Calculated properties

We ran r²SCAN on a (010) slab of Al3PAs2 in Imm2 (11.9 Å film) and found that its electron affinity is 4.25 eV.
We ran PBEsol on Ga substituting for In (next to 2 In, 6 La and 4 Rh) in La2Rh2In3 in C2/m (8.33% Ga) and found that its density of electronic states g(E) within roughly 0.4 eV on either side of the Fermi level is 0.638 states/eV per atom.
When BaPtAl2 in R3m is calculated with rMS-RPBEl (remark: doubtful: it includes the strain energy of another functional's geometry), the ΔHf is -0.70 eV atom⁻¹.
We ran HSE12s on a (100) slab of Pd4Au3Sn in I4/mmm (10.4 Å film) (remark: doubtful: it includes the strain energy of another functional's geometry) and found that its specific surface energy is 1.08 J/m^2.
We ran r²SCAN on Co2AlGe2 in C2/m and found that its unit-cell edge length a is 6.961 Å, its lattice constant b is 4.020 Å, its c is 4.720 Å, its theoretical density is 7.294 g/cm^3, its mean nearest-neighbour distance is 2.374 Å and its mean Ge–neighbor distance (11 nearest neighbors) is 2.628 Å.
When neutral interstitial sodium (Na(i)) in RbNa4I5 in C2/m (30-atom cell) is calculated with r²SCAN, the largest displacement magnitude among host-lattice atoms is 0.521 Å.
When the neutral lead vacancy (V(Pb)) (site 3 of 3) in Pb3TeO4I2 in C2 (30-atom cell) is calculated with PBEsol, the computed largest gap near EF is 1.864 eV and the computed E_LUMO − E_HOMO is 0.000 eV.
When a (001) slab of PbFCl-type NdSF (13.6 Å film) is calculated with PBEsol, the magnetization M is 1.00 μB per atom.